## BiNaGeS4 (P4/nnc)
r²SCAN+rVV10 results
V/N: 25.9 Å³ per atom

## B2O3NH3 (R3)
r2SCAN results
V/N: 8.3 Å³ per atom

## In3Te2S (Imm2)
r2SCAN results
V/N: 28.8 Å³ per atom

## HfTaCP (P-6m2)
PBEsol results
V/N: 13.9 Å³ per atom